Relaxed structures from a DFT study of Li on Al's site next to interstitial H in AlN (P63mc)

They can include metastable forms, forms that only their symmetry keeps from distorting, and reference structures, such as a clean host or a free molecule. Many lattices were held, and may come from another functional. Learned potentials proposed many of the starting structures, and made any amorphous part.

A supercell with the defect (79 Al, 1 H, 1 Li and 80 N atoms, net moment 1 μB), relaxed in HSE06:
161
Lattice="-12.4285 0 0 6.2142 -5.3817 9.9579 -1.5536 13.4542 0" pbc="T T T"
Al -3.112 1.806 -0.001
Al -7.764 4.484 0.005
Al -4.664 4.485 0.002
Al -1.558 4.491 0.001
Al -9.315 7.164 0.004
Al -6.214 7.178 0.003
Al -3.112 7.165 0.001
Al -1.543 9.798 0.018
Al -4.662 9.869 0.001
Al -6.224 12.565 0.001
Al -3.156 12.603 0.022
H -12.337 12.61 1.057
N -7.768 -0.9 1.901
N -4.656 -0.894 1.899
N -1.55 -0.893 1.904
N -9.323 1.792 1.903
N -6.215 1.789 1.9
N -3.106 1.794 1.9
N -0.004 1.799 1.906
N -10.877 4.482 1.9
N -7.764 4.487 1.91
N -4.66 4.486 1.903
N -1.557 4.488 1.901
N -9.317 7.167 1.909
N -6.212 7.177 1.905
N -3.108 7.176 1.901
N 0.001 7.176 1.898
N -10.873 9.861 1.902
N -7.764 9.867 1.901
N -4.657 9.87 1.901
N -1.549 9.866 1.901
N -10.875 -0.898 2.065
Al -10.878 0.946 2.521
Al -7.771 0.894 2.485
Al -4.661 0.899 2.49
Al -1.552 0.908 2.498
Al -9.321 3.587 2.481
Al -6.212 3.582 2.484
Al -3.106 3.589 2.488
Al -0.005 3.594 2.488
Al -10.876 6.274 2.484
Al -7.761 6.279 2.497
Al -4.662 6.279 2.494
Al -1.552 6.279 2.488
Al -9.318 8.966 2.48
Al -6.213 8.97 2.491
Al -3.11 8.966 2.49
Al 0.01 8.966 2.495
Al -10.833 11.634 2.52
Al -1.587 11.641 2.526
Al -7.765 11.664 2.482
Al -4.666 11.663 2.493
N -9.317 -1.796 4.41
N -6.212 -1.788 4.382
N -3.104 -1.788 4.387
N -0.003 -1.796 4.408
N -7.769 0.897 4.391
N -4.658 0.897 4.39
N -1.552 0.898 4.396
N 1.551 0.904 4.411
N -9.325 3.586 4.384
N -6.211 3.581 4.381
N -3.102 3.586 4.385
N -0.001 3.59 4.392
N -7.76 6.282 4.41
N -4.661 6.28 4.396
N -1.551 6.278 4.385
N 1.55 6.277 4.384
N -9.324 8.974 4.379
N -6.211 8.97 4.395
N -3.103 8.973 4.382
N 0 8.971 4.394
Al -7.762 -0.895 4.985
Al -4.66 -0.897 4.981
Al -1.557 -0.893 4.993
Al 1.555 -0.895 4.993
Al -9.318 1.795 4.984
Al -6.213 1.789 4.977
Al -3.107 1.794 4.982
Al -0.004 1.8 4.991
Al -7.765 4.47 4.955
Al -4.658 4.477 4.969
Al -1.555 4.486 4.981
Al 1.553 4.484 4.975
Al -9.331 7.183 4.956
Al -6.202 7.183 4.999
Al -3.1 7.178 4.972
Al -0.002 7.174 4.979
Al -7.772 9.873 4.967
Al -4.654 9.872 4.974
Al -1.554 9.862 4.992
Al 1.554 9.863 4.987
N -6.231 -3.575 6.854
N -3.093 -3.577 6.86
N 0.001 -3.589 6.886
N 3.104 -3.588 6.884
N -7.77 -0.893 6.882
N -4.659 -0.901 6.881
N -1.551 -0.895 6.887
N 1.552 -0.897 6.887
N -6.213 1.787 6.878
N -3.104 1.787 6.88
N -0.001 1.797 6.888
N 3.107 1.792 6.883
N -7.767 4.463 6.854
N -4.656 4.462 6.856
N -1.554 4.485 6.882
N 1.556 4.486 6.879
N -9.337 7.185 6.854
N -6.206 7.18 6.928
N -3.092 7.181 6.859
N 0 7.177 6.878
Al -7.79 6.264 7.351
Al -6.218 -1.79 7.475
Al -3.103 -1.793 7.48
Al -0.001 -1.795 7.476
Al 3.107 -1.792 7.47
Al -7.767 0.897 7.471
Al -4.657 0.893 7.47
Al -1.552 0.897 7.477
Al 1.552 0.898 7.471
Al -6.206 3.581 7.461
Al -3.105 3.58 7.476
Al -0.001 3.591 7.472
Al 3.105 3.583 7.462
Al -4.611 6.245 7.467
Al -1.553 6.281 7.474
Al 1.549 6.281 7.46
Al -6.217 9.031 7.468
Al -3.111 8.967 7.473
Al -0.001 8.97 7.472
Al 3.108 8.978 7.464
Li -6.167 7.206 9.183
N -4.678 -4.371 9.318
N -4.573 6.207 9.318
N 4.45 6.157 9.267
N -1.557 -4.488 9.37
N 1.554 -4.48 9.372
N 4.655 -4.471 9.367
N -6.23 -1.773 9.372
N -3.095 -1.782 9.377
N 0.002 -1.796 9.376
N 3.103 -1.786 9.371
N -4.656 0.892 9.371
N -1.545 0.894 9.376
N 1.551 0.897 9.372
N 4.658 0.904 9.371
N -6.208 3.577 9.364
N -3.095 3.562 9.375
N 0.004 3.591 9.372
N 3.102 3.58 9.366
N -1.539 6.281 9.371
N 1.55 6.282 9.364
Al -6.196 -3.582 9.949
Al -3.134 -3.602 9.945
Al -4.648 4.496 9.947
Al -3.135 7.16 9.945
Al -0.01 -3.594 9.956
Al -4.661 -0.906 9.953
Al -6.206 1.785 9.955
Al -1.557 4.486 9.954
